Crystal	Symmetry	Method	Result
FeZr3Sc3Sb2	No. 189	r²SCAN	n(Sc 3d) per atom summed over filled states 1.8; scandium 3d band centre (filled states only, Fermi level at zero) -1.47 eV; n(Zr 4d) per atom summed over filled states 3.2; zirconium 4d band centre (filled states only, Fermi level at zero) -1.61 eV; n(Fe 3d) per atom summed over filled states 6.7; iron 3d band centre (filled states only, Fermi level at zero) -2.46 eV
Cr3Mo2V	No. 65	r²SCAN	n(V 3d) per atom summed over filled states 3.8; vanadium 3d band centre (filled states only, Fermi level at zero) -1.74 eV; n(Mo 4d) per atom summed over filled states 5.2; molybdenum 4d band centre (filled states only, Fermi level at zero) -2.76 eV; n(Cr 3d) per atom summed over filled states 5.1; chromium 3d band centre (filled states only, Fermi level at zero) -1.99 eV
TiKCl3	No. 1	r²SCAN+U+rVV10	n(K 3p) per atom summed over filled states 6.0; centre of gravity of the occupied K 3p states with respect to the top of the valence band -14.60 eV; n(Ti 3d) per atom summed over filled states 2.7; centre of gravity of the occupied Ti 3d states with respect to the top of the valence band -1.79 eV; n(Cl 3p) per atom summed over filled states 5.6; centre of gravity of the occupied Cl 3p states with respect to the top of the valence band -4.61 eV
Au4Ag5Sb	No. 2	r²SCAN	n(Sb 5p) per atom summed over filled states 3.7; antimony 5p band centre (filled states only, Fermi level at zero) -4.08 eV
Sc3SbO7	No. 63	r²SCAN	n(O 2p) per atom summed over filled states 5.0; centre of gravity of the occupied O 2p states with respect to the top of the valence band -2.48 eV
Co4Sm3Ge13	No. 223	r²SCAN	n(Ge 4p) per atom summed over filled states 2.6; germanium 4p band centre (filled states only, Fermi level at zero) -3.57 eV
La3NTe3	P21/c	r²SCAN+rVV10	n(La 5d) per atom summed over filled states 1.8; centre of gravity of the occupied La 5d states with respect to the top of the valence band -2.62 eV; n(La 4f) per atom summed over filled states 0.2; centre of gravity of the occupied La 4f states with respect to the top of the valence band -1.44 eV; n(N 2p) per atom summed over filled states 3.8; centre of gravity of the occupied N 2p states with respect to the top of the valence band -1.99 eV
Ni2MnTe3	C2/m	r²SCAN	n(Ni 3d) per atom summed over filled states 8.9; nickel 3d band centre (filled states only, Fermi level at zero) -1.88 eV; n(Mn 3d) per atom summed over filled states 5.5; manganese 3d band centre (filled states only, Fermi level at zero) -3.22 eV; n(Te 5s) per atom summed over filled states 1.8; tellurium 5s band centre (filled states only, Fermi level at zero) -11.79 eV